Calculations on F on O's site in amorphous In-Ga oxide (In:Ga = 3:1) (at an O site originally bonded to Ga at 1.91 Å, In at 2.20 Å, In at 2.21 Å, In at 2.33 Å, Fermi level at the conduction band minimum, against ½F2 and ½O2) with HSE06 (relaxed in HSE06) (remark: a learned potential made the glass; not checked against measurements; one site in one model) yield an energy of formation for charge state +1 of -0.79 eV and an energy of formation for charge state -1 of 0.62 eV. Calculations on cyclo[CH2CH2CHCHCH] adsorbed on Ir(211) with RPBE//rev-vdW-DF2 (remark: the same calculation in rev-vdW-DF2 missed its lab check) yield a formation energy relative to CH4(g) and H2(g) of 4.44 eV. Calculations on atomic O adsorbed on Mo/Si-terminated tetragonal MoSi2(110) with RPBE//rev-vdW-DF2 (remark: the same calculation in rev-vdW-DF2 missed its lab check) yield a formation energy relative to H2O(g) and H2(g) of -0.60 eV. Calculations on CH3CH(C)NCHCNCCH2* on Ni(111) with optB88-vdW//rev-vdW-DF2 (remark: the same calculation in rev-vdW-DF2 missed its lab check) yield an E_f [CH4(g)/NH3(g)/H2(g) reference] of 8.96 eV. With HSE06, we obtain for oxygen vacancy near the a-HfO2/a-Al2O3 interface (5.1 Å from interface 2 in a-Al2O3, coordinated by 3 Al, EF at the a-HfO2 VBM, chemical potential referenced to O2 molecules) (remark: one site in one model; not converged with the cell's size; a lower structure may be missing; not checked against measurements) a formation energy for a defect charge of +2 of -0.78 eV. With HSE06, we obtain for F on O's site in amorphous In-Ga-Zn oxide (In:Ga:Zn = 2:1:3) (at an O site originally bonded to Zn at 1.94 Å, Zn at 1.97 Å, In at 2.12 Å, In at 2.27 Å, Fermi level at the conduction band minimum, against ½F2 and ½O2) (remark: a learned potential made the glass; not checked against measurements; one site in one model; the ion has left its site, so it's more like an interstitial near a neutral vacancy) an energy of formation for charge state -1 of 0.11 eV. With optB88-vdW//rev-vdW-DF2, we obtain for CH2C(C)CH/RuSi(110) (CsCl-type, Ru/Si-terminated) (remark: the same calculation in rev-vdW-DF2 missed its lab check) a formation energy relative to CH4(g) and H2(g) of 5.67 eV. Calculations on Al(CH3)Cl on Al/Sc-terminated Al3Sc(111) with optB88-vdW//rev-vdW-DF2 (remark: the same calculation in rev-vdW-DF2 missed its lab check) yield a formation energy taking Al(s), CH4(g), HCl(g) and H2(g) as the reference states of -1.90 eV. With HSE06, we obtain for interstitial Cl in amorphous In-Ga-Zn oxide (In:Ga:Zn = 3:1:1) (at a site where it rests at charge -1 as a chloride ion, with Cl bonded to In at 2.56 Å, Zn at 2.85 Å, In at 2.93 Å, Fermi level at the conduction band minimum, against ½Cl2) (remark: a learned potential made the glass; not checked against measurements; one site in one model; includes a lasting rearrangement of the glass) an energy of formation for charge state -1 of -0.36 eV. Calculations on COOH* on Cu(111) with r²SCAN+rVV10//rev-vdW-DF2 (remark: the same calculation in rev-vdW-DF2 missed its lab check) yield an E_f [H2O(g)/CH4(g)/H2(g) reference] of 2.19 eV. With optB88-vdW//rev-vdW-DF2, we obtain for Si(CH3)(N(C(CH3)(NCH3))(CH3)) adsorbed on Co(0001) (remark: the same calculation in rev-vdW-DF2 missed its lab check) a formation energy ΔEf with respect to gaseous CH4, NH3, SiH4 and H2 of 2.29 eV. Calculations on an atom of oxygen bound to the silicon-terminated (111) face of CoSi2 already covered with 5.4 SiCl units per square nanometer (surface cell area 1.12 nm²) with r²SCAN+rVV10//rev-vdW-DF2 (remark: the same calculation in rev-vdW-DF2 missed its lab check on clean surfaces) yield a formation energy relative to H2O(g) and H2(g) of -0.11 eV and a coverage-induced change in adsorption energy from the clean surface (positive if weaker) of 0.02 eV. With RPBE//rev-vdW-DF2, we obtain for CH2C(CH)CH2 adsorbed on Ru(10-15) (remark: the same calculation in rev-vdW-DF2 missed its lab check) a formation energy relative to CH4(g) and H2(g) of 3.91 eV. Calculations on interstitial H in a non-crystalline In-Ga-Zn mixed oxide (In:Ga:Zn = 1:3:6 by moles of metal) (mean over 6 sites with 1 Ga + 1 Zn around the site, Fermi level at the conduction band minimum, against ½H2) with HSE06 (remark: a learned potential made the glass; not checked against measurements) yield an E_form at charge -1 (only hydride sites included at charge -1) of 0.95 eV. Calculations on V_N near the SiO2/GaN interface on the polar faces of GaN (5.9 Å into the GaN from interface 2, the N face, (000-1), of GaN against SiO2, at a site bonded to 4 Ga, Fermi level at the VBM of GaN, against N2 molecules) with r²SCAN (remark: one site in one model; not converged with the cell's size; an unsure charge correction; not checked against measurements) yield a formation energy for a defect charge of +3 of 1.95 eV. With HSE06, we obtain for a-Ga2O3 with interstitial O (Fermi level at the CBM, chemical potential set by ½O2, site forming a peroxide-type O–O dimer in the 0 charge state, with Ga neighbors at 1.93 and 1.96 Å from one atom and 2.03 and 2.12 Å from the other) (remark: a learned potential made the glass; not checked against measurements, and a related check on crystals missed; one site in one model) an energy of formation for charge state 0 of 1.31 eV and an energy of formation for charge state -2 of -2.23 eV.